V2O3 in Ibca
functional: derived from the RPA on the spins' coupling (on r2SCAN+U's orbitals)
ΔE_RPA = E(FM) − E(lowest antiparallel order): 11 meV per magnetic atom

Ho3CuGeS7 in P63, (10-12) surface plane
functional: r²SCAN
surface energy per unit area: 0.77 J/m²

AlTe in Fm-3m
functional: vdW-DF-cx
ΔH_f: -0.23 eV atom⁻¹

cubic perovskite BaMoO3 in Pm-3m, double counting: following, bands: pbesol, kelvin: 600
functional: PBEsol+DMFT at 600 K with no U on the anions
smaller of the magnetic-ion shares of the valence and conduction band edge states in DMFT, taken as 0 when no gap exists or a wide band sets it: 0.00 %